Calculated properties

Al2SbBi (space group I-42d), (110) surface, 4.4 Å film by vdW-DF2 -> E_vac − E_CBM 3.41 eV
RbNbS3 (010) (space group Cmc21, #36), 12.1 Å film by GAM -> E_vac − E_CBM 4.53 eV
YHOSe (110) (space group P21/m, #11), 12.5 Å film by HISS -> E_vac − E_CBM 1.51 eV
BaH2TeO2F4 (100) (space group Pmn21, #31), 16.4 Å film by rMS-RPBEl -> E_vac − E_CBM 1.56 eV
CsScMnBr6 (11-20) (space group P312, #149), 13.6 Å film by HSE06 -> E_vac − E_CBM 3.27 eV
AlHfNbO6 (space group P42nm), (100) surface, 7.0 Å film by HISS+SOC -> E_vac − E_CBM 4.38 eV
CaBiS2Br (100) (space group C2/m, #12), 13.2 Å film by r2SCAN -> E_vac − E_CBM 4.19 eV
α-Rb2Te (space group Pnma), (010) surface, 5.5 Å film by optB88-vdW -> E_vac − E_CBM 1.52 eV [observed: Rb2Te (phase not stated): electron affinity 0.5 eV]